{"compound": "Zr2Nb2CoIrSi4", "space_group": "C222", "method": "r²SCAN", "remark": "without LO-TO splitting", "highest-frequency Γ mode without LO–TO splitting [cm-1]": 515}
{"compound": "CuAu", "space_group": "Pmma, no. 51", "method": "EAM (force field)", "remark": "without LO-TO splitting", "highest-frequency Γ mode without LO–TO splitting [cm-1]": 188}
{"compound": "Co₄CuAgAl₂", "space_group": "Cmmm, no. 65", "system": "+4.5% biaxial (001) strain at constant perpendicular cell length", "method": "EAM (force field)", "remark": "without LO-TO splitting", "highest-frequency Γ mode without LO–TO splitting [cm-1]": 305}
{"compound": "ordered Al₀.₂₅Ga₀.₇₅Y", "space_group": "P4/mmm, no. 123", "method": "PBEsol", "remark": "without LO-TO splitting", "highest-frequency Γ mode without LO–TO splitting [cm-1]": 264}
{"compound": "Ir6Zn3ZrAl2", "space_group": "Immm", "method": "r²SCAN", "remark": "without LO-TO splitting", "highest-frequency Γ mode without LO–TO splitting [cm-1]": 327}
{"compound": "Sc₂CoIn", "space_group": "P4/mmm, no. 123", "system": "(100) biaxial strain, ε = -1.5%", "method": "r²SCAN", "remark": "without LO-TO splitting", "highest-frequency Γ mode without LO–TO splitting [cm-1]": 273}
{"compound": "ScVN₂", "space_group": "R-3m, no. 166", "system": "at the lattice parameters of ScTiN₂", "method": "PET-MAD-S 1.6 (machine-learned potential)", "remark": "without LO-TO splitting", "highest-frequency Γ mode without LO–TO splitting [cm-1]": 613}
{"compound": "Mn₂CoAl", "space_group": "F-43m, no. 216", "system": "+3% [110]/[001] shear strain", "method": "PBEsol", "remark": "doubtful; without LO-TO splitting", "highest-frequency Γ mode without LO–TO splitting [cm-1]": 395}
{"compound": "Hf₄RhZn", "space_group": "P4/mmm, no. 123", "system": "+3% biaxial (001) strain at constant perpendicular cell length", "method": "PBEsol", "remark": "without LO-TO splitting", "highest-frequency Γ mode without LO–TO splitting [cm-1]": 163}
{"compound": "Al₄TeSe₂S", "space_group": "Pm, no. 6", "method": "r²SCAN+D3(BJ)", "remark": "without LO-TO splitting", "highest-frequency Γ mode without LO–TO splitting [cm-1]": 466}
{"compound": "CuPd₅As", "space_group": "P4/mmm, no. 123", "method": "SevenNet-0 (machine-learned potential)", "remark": "without LO-TO splitting", "highest-frequency Γ mode without LO–TO splitting [cm-1]": 207}
{"compound": "LaSiAl₃", "space_group": "I4mm, no. 107", "method": "PET-MAD-S 1.6 (machine-learned potential)", "remark": "without LO-TO splitting", "highest-frequency Γ mode without LO–TO splitting [cm-1]": 367}
{"compound": "La2CoRh2Ni", "space_group": "C2/m", "method": "HSE06", "remark": "without LO-TO splitting", "highest-frequency Γ mode without LO–TO splitting [cm-1]": 248}
{"compound": "In₄GaP₂Sb₃", "space_group": "R3m, no. 160", "system": "(0001) biaxial strain, ε = +1%", "method": "SevenNet-l3i5+D3(BJ) (machine-learned potential)", "remark": "without LO-TO splitting", "highest-frequency Γ mode without LO–TO splitting [cm-1]": 355}
{"compound": "TaBS", "space_group": "R-3m", "system": "on the lattice of TaBSe", "method": "r²SCAN+D3(BJ)", "remark": "without LO-TO splitting", "highest-frequency Γ mode without LO–TO splitting [cm-1]": 652}
{"compound": "Li₅Cl₄F", "space_group": "R-3m, no. 166", "method": "HSE06", "remark": "without LO-TO splitting", "highest-frequency Γ mode without LO–TO splitting [cm-1]": 447}
{"compound": "In₂CF₂", "space_group": "P-3m1, no. 164", "method": "LDA", "remark": "without LO-TO splitting", "highest-frequency Γ mode without LO–TO splitting [cm-1]": 462}
{"compound": "HfNb3Sn2", "space_group": "Amm2", "method": "HSE06", "remark": "without LO-TO splitting", "highest-frequency Γ mode without LO–TO splitting [cm-1]": 216}
{"compound": "YIrCoSi2", "space_group": "I-4m2", "method": "PET-OMat-S (machine-learned potential)", "remark": "without LO-TO splitting", "highest-frequency Γ mode without LO–TO splitting [cm-1]": 446}
{"compound": "Sn₇C", "space_group": "Amm2, no. 38", "method": "PET-OMat-S (machine-learned potential)", "remark": "without LO-TO splitting", "highest-frequency Γ mode without LO–TO splitting [cm-1]": 463}
{"compound": "Zn₈PdPt", "space_group": "P4/m, no. 83", "method": "PBEsol", "remark": "without LO-TO splitting", "highest-frequency Γ mode without LO–TO splitting [cm-1]": 205}
{"compound": "Ni₂AuSn₂", "space_group": "P3m1, no. 156", "system": "P = 12 GPa", "method": "MACE-MPA-0 (machine-learned potential)", "remark": "without LO-TO splitting", "highest-frequency Γ mode without LO–TO splitting [cm-1]": 262}
{"compound": "MgCuAl", "space_group": "Imma, no. 74", "method": "vdW-DF2", "remark": "without LO-TO splitting", "highest-frequency Γ mode without LO–TO splitting [cm-1]": 396}
{"compound": "MnP-type PdSi", "space_group": "Pnma, no. 62", "system": "under uniaxial strain of -2.4% in the [001] direction", "method": "HSE06", "remark": "without LO-TO splitting", "highest-frequency Γ mode without LO–TO splitting [cm-1]": 390}
{"compound": "LiZrIn6", "space_group": "P4/mmm", "method": "PET-MAD-S 1.6 (machine-learned potential)", "remark": "without LO-TO splitting", "highest-frequency Γ mode without LO–TO splitting [cm-1]": 243}
{"compound": "δ-AuSn", "system": "under uniaxial strain of +2% in the [1-100] direction", "method": "HSE06", "remark": "doubtful: the k-mesh, or the interpolation on it, may be too coarse; without LO-TO splitting", "highest-frequency Γ mode without LO–TO splitting [cm-1]": 155}
{"compound": "YCuOTe", "space_group": "P4/nmm", "method": "PET-OMAD-S (machine-learned potential)", "remark": "without LO-TO splitting", "highest-frequency Γ mode without LO–TO splitting [cm-1]": 482}
{"compound": "In₂B₅N₆P", "space_group": "R3m, no. 160", "system": "at the lattice parameters of Ga₂B₅N₆P", "method": "PBEsol", "remark": "without LO-TO splitting", "highest-frequency Γ mode without LO–TO splitting [cm-1]": 1395}
{"compound": "white tin (Sn)", "system": "under uniaxial strain of +1% in the [001] direction", "method": "LDA", "remark": "without LO-TO splitting", "highest-frequency Γ mode without LO–TO splitting [cm-1]": 130, "experiment": "unstrained Sn (β-Sn, I41/amd): highest zone-centre phonon 132.5 cm⁻¹ (Γ5 mode, neutron scattering)"}
{"compound": "NiP", "space_group": "Cmcm", "method": "HSE06", "remark": "without LO-TO splitting", "highest-frequency Γ mode without LO–TO splitting [cm-1]": 311}
{"compound": "RuCoNiAl₃", "space_group": "P4mm, no. 99", "system": "(110) biaxial strain, ε = +2%", "method": "PBEsol", "remark": "without LO-TO splitting", "highest-frequency Γ mode without LO–TO splitting [cm-1]": 370}
{"compound": "Mg₃ZnSeTe₃", "space_group": "Cm, no. 8", "system": "+1.5% biaxial (100) strain at constant perpendicular cell length", "method": "r²SCAN", "remark": "without LO-TO splitting", "highest-frequency Γ mode without LO–TO splitting [cm-1]": 279}